| Compound | Case | Functional | Remark | in vacuo electronic energy contribution to the free energy of activation at 25 °C [kJ/mol] | ΔΔG‡_solv (continuum model, 25 °C) [kJ/mol] | Zero-point energy contribution to the Gibbs free energy of activation at 25 °C [kJ/mol] | ΔH‡_thermal (25 °C, excl. ZPE) [kJ/mol] | −TΔS‡ at 25 °C [kJ/mol] |
|---|---|---|---|---|---|---|---|---|
| the aqueous oxidation of the Si-Sn bond of SiH2(OH)-SnH3 (a cluster model of SiGeSn) by HO2⁻ | 3 further explicit waters, etchant at 1 mol/L, multistep oxidation | ωB97M-V/SMD//B3LYP-D4 | this method missed its lab check | 79.3 | -36.0 | -3.8 | -0.1 | 0.4 |